First-principles data

* free-standing (100) slab of monoclinic (P21/c) HfO$_{2}$ with 3 cation layers, zero adsorbate coverage: r2SCAN+rVV10 (remark: this method missed its lab check; it may have no barrier to the lower form; only metastable) bulk-referenced out-of-plane strain between cation planes 1 and 2 (labeled from the higher-vacuum-level side) -0.8 %, bulk-referenced out-of-plane strain between cation planes 2 and 3 (labeled from the higher-vacuum-level side) -3.6 %
* a free-standing (110) film of 12 cation layers cut from tetragonal (P42/nmc) ZrO2, indexed on a 3.6 × 3.6 × 5.2 Å cell, bare: r2SCAN+rVV10 (remark: this method missed its lab check; it may have no barrier to the lower form; only metastable) cation layer 1–2 spacing change vs. bulk (layer 1 at surface, avg. of both sides) 5.0 %, cation layer 2–3 spacing change vs. bulk (layer 1 at surface, avg. of both sides) 1.8 %, cation layer 3–4 spacing change vs. bulk (layer 1 at surface, avg. of both sides) 0.9 %, cation layer 4–5 spacing change vs. bulk (layer 1 at surface, avg. of both sides) 0.5 %, cation layer 5–6 spacing change vs. bulk (layer 1 at surface, avg. of both sides) 0.2 %, cation layer 6–7 spacing change vs. bulk (layer 1 at surface, avg. of both sides) 0.1 %
* vacuum-separated Hf$_{0.5}$Zr$_{0.5}$O$_{2}$ (111) slab containing 5 cation planes and constructed from the non-centrosymmetric orthorhombic structure (space group Pca2_1), P$_{s}$ along c, interleaved Hf and Zr atomic layers, H⁺(ads) on the negative surface and NH$_{2}$⁻(ads) on the positive, 1 each per 45 Å² cell: r2SCAN+rVV10 (remark: not checked against measurements) cation layer 1–2 spacing change vs. bulk (layer 1 at the positive polar face) 0.6 %, cation layer 2–3 spacing change vs. bulk (layer 1 at the positive polar face) -0.3 %, cation layer 3–4 spacing change vs. bulk (layer 1 at the positive polar face) 0.0 %, cation layer 4–5 spacing change vs. bulk (layer 1 at the positive polar face) -0.4 %